compound & case & functional & remark & result \\
\hline
interstitial oxygen in amorphous InGaZnO$_{4}$ quenched at 3 K/ps & peroxide-type site, coordination in charge state 0: O_a (Ga 1.93 Å, Ga 1.94 Å), O_b (In 2.25 Å, Zn 2.38 Å) & HISS & a learned potential made the glass; not checked against measurements, and a related check on crystals missed; a single hole may be bound too weakly; one site in one model & (−1/0) thermodynamic transition level below the conduction band edge 0.89 eV; (−2/−1) thermodynamic transition level below the conduction band edge 1.60 eV; acceptor ionization energy (−1/0) 2.61 eV; (−2/−1) thermodynamic transition level above the valence band edge 1.89 eV \\
amorphous SiO$_{2}$ with 4.1×10¹⁴ OH/cm² & reaction [C2H3O2]* + Ru(dmbd)(CO)3 → [C2H3O2]Ru(dmbd)(CO)2* + CO (Ru(dmbd)(CO)3 = tricarbonyl(2,3-dimethylbutadiene)ruthenium) at a full inhibitor layer of acetic acid (bound by AcOH + OH* → C2H3O2* + H2O; 3.4 per nm²), 10 Pa gas pressure, 1.45 nm² cell & transition-state theory on r2SCAN+rVV10 & not checked against measurements; one patch of a glass that a learned potential made; the slab has a lower form; with estimated vibrations & Arrhenius activation energy of the gaseous product's desorption step, 250 °C 0.15 eV; log10 of the prefactor of desorption of the gaseous product in s⁻¹ at 250 °C 12.6; log10 of the desorption rate constant of the gaseous product in s⁻¹ at 250 °C 11.2 \\
pristine Mo(110) & F atom (bonded to 3 Mo of the surface) of reacted CF2 (split into CF (on Mo) and F (on Mo)), adsorbed at an areal density of 0.89/nm² & PBEsol ΔSCF on r2SCAN+rVV10 geometries & its lab check passed, but had no case like this; other products may be lower & F 1s binding energy (referenced to the Fermi level, calibrated to one measured line) 684.72 eV \\
hydroxyl-covered monoclinic HfO$_{2}$($\bar{1}$11) with OH densities of 2.3 nm⁻² (terminal) and 2.3 nm⁻² (bridging) & Hf atom (in C4H13HfN2O; bonded to O and 2 N, and to 2 O of the surface) of the adsorbed product of the step O-Hf(NMe2)3* + H2O → O-Hf(NMe2)2(OH)* + HNMe2 (earlier: Hf(NMe2)4 binds at O-H and loses NMe2 as HNMe2), adsorbed at an areal density of 0.76/nm² & r2SCAN on r2SCAN+rVV10 geometries & the product may have lower forms & Bader atomic charge q(Hf) in the electronic ground state 2.48 e; atoms-in-molecules (AIM) charge on Hf with the core vacancy present and its charge counted 2.58 e; adsorbate Bader electron gain in the core-hole state (overstates charge transfer) 0.40 \\
bare Ru(0001) & reaction HfCp(NMe2)3 → C11H22HfN3* + H* (by C-H scission; HfCp(NMe2)3 = (cyclopentadienyl)tris(dimethylamido)hafnium) at a full inhibitor layer of pyridine (bound by pyridine → pyridine*; 2.5 per nm²), less one molecule per cell,, 1.57 nm² cell & r2SCAN+rVV10 & - & d(C–H) of the reacting pair at the TS 1.45 Å; d(H–Ru) of the reacting pair at the TS 1.68 Å; d(C–Ru) of the reacting pair at the TS 2.49 Å \\